Computed values

Within r²SCAN, MnFe2Ni3 in No. 10 (remark: doubtful: it includes the strain energy of another functional's geometry) is found to have a formation energy per atom of -0.12 eV per atom.
GaAlSb2 in No. 156 was studied in rSCAN (remark: doubtful: it includes the strain energy of another functional's geometry), where its formation energy per atom equals -0.24 eV per atom.
Within GGA-PBEsol, In3As2Sb in No. 119 is found to have a formation energy per atom of -0.14 eV per atom.
Within optB88-vdW, Ti2SSe3 in P3m1 is found to have a formation energy per atom of -1.15 eV per atom.